First-principles data

## Nb1 Ta1 W4 [P-3m1]
r2SCAN results
basal-plane resistivity due to electron-phonon scattering at room temperature: 4.093 uOhm cm
phonon-limited resistivity along the c axis at room temperature: 4.345 uOhm cm
electron-phonon interaction constant lambda: 0.195
electronic MFP λ_e (T = 300 K): 22.70 nm

## Pb1 S1 Se1 Sn1 [R3m]
HSE06 results
average volume per atom: 27 A^3/atom

## In2SnTe5 [P1]
PBEsol results
remark: doubtful
ε(0): 27

## Hg2 S3 Se2 Zn3 [R3m]
PBEsol results
formation energy from the elements: -0.5 eV atom⁻¹

## Mo1 Ru1 Ta1 Ti1 [P4mm]
PBEsol+SOC results
calculated band gap: 0.0 eV

## Ca2 La1 O6 Ta1 [C2/m]
MACE-MPA-0 (machine-learned potential) results
bulk modulus: 127 GPa

## Hf1 In1 Rh1 Ru1 [F-43m]
LDA results
remark: without LO-TO splitting
highest optical phonon frequency at Γ: 203 cm⁻¹

## TiO3 [P63/mmc]
r2SCAN results
density: 2.865 g/cm3
mean nearest-neighbor separation: 1.913 Å
lattice parameter along the a axis: 5.601 Å
lattice constant c: 4.091 Å
mean distance between the titanium site and the 6 closest atoms: 1.913 Å

## LiBiO2 [C2/c]
r2SCAN results
softest optical mode frequency at q = 0 (negative if unstable): 79.38 cm⁻¹
κ_l,avg (300 K): 3.163 W/m-K
average lattice thermal conductivity of the isotopically pure crystal at room temperature: 3.174 W/m-K

## Ba1 K2 Mo1 O8 W1 [R3m]
HISS results
highest Γ-point phonon frequency of the simulation cell: 1004 cm⁻¹

## In1 Y4 Zn1 [P4/mmm], on the lattice of Y4AuZn
rSCAN results
calculated band gap: 0.0 eV

## Ga3 In1 P1 Sb3 [P3m1], on the lattice of InGa3PAs3
r2SCAN results
softest optical mode frequency at q = 0 (negative if unstable): -26.42 cm⁻¹

## Al1 Ga2 In4 P7 [Imm2]
PBEsol results
hole conductivity effective mass (directional harmonic mean): 0.194 m₀
G_VRH: 38.66 GPa
modulus of elasticity (Hill average): 98.72 GPa
highest Γ-point phonon frequency of the simulation cell: 427.4 cm⁻¹
mixing energy relative to Ga2Al5P7 and Ga2In5P7 in the Imm2 structure: -1.605 meV per atom
ν_VRH: 0.277

## CdSn3Te4 [P4/mmm]
LDA results
formation energy from the elements: -0.2 eV atom⁻¹

## EuMgZnAl [F-43m], at 1.5 GPa
MACE-MPA-0 (machine-learned potential) results
remark: without LO-TO splitting
highest optical phonon frequency at Γ: 231 cm⁻¹

## Ag2 Ba1 Ca1 F2 Te2 [P4mm], at 1 GPa
HSE06 results
calculated band gap: 2.3 eV

## Sr2AgHg [Amm2]
HSE06 results
average volume per atom: 34 A^3/atom

## Ge1 Ti1 V1 [P-62m]
PBEsol results
elastic modulus C33: 219.5 GPa
elastic modulus C44: 82.02 GPa
ν_VRH: 0.318
longitudinal wave velocity of the polycrystalline aggregate: 6.201 km s⁻¹
polycrystalline shear wave velocity: 3.205 km s⁻¹
Debye temperature from elastic constants: 435.2 K

## cubic perovskite rubidium zinc fluoride
DD-RSH-CAM results
calculated band gap: 10.5 eV

## BeGaAlTe4 [I-4], +1.6% biaxial strain in the (001) plane, other dimensions held
HISS+SOC results
calculated band gap: 1.8 eV

## wurtzite MgSe [P63mc], -3% biaxial strain in the (10-10) plane
r2SCAN results
ΔE vs. the undeformed cell: 10.54 meV per atom
mean in-plane stress σ_∥ (positive = tensile): -2.128 GPa

## Li3Cu2 [Fmmm]
r²SCAN+SOC results
calculated band gap: 0.0 eV

## Cd3Zn2Se3STe [Cm], +1% uniaxial strain along [010]
HSE06 results
lattice parameter along the a axis: 22.15 Å
lattice parameter b: 4.268 Å
lattice constant c: 5.912 Å
density: 5.328 g/cm3
mean nearest-neighbor separation: 2.519 Å
minimum first-shell distance around Cd: 2.561 Å

## Ag1 Li1 O6 Ta2 [R3]
PBEsol results
remark: doubtful: two programs disagree under PBEsol
ε(0): 60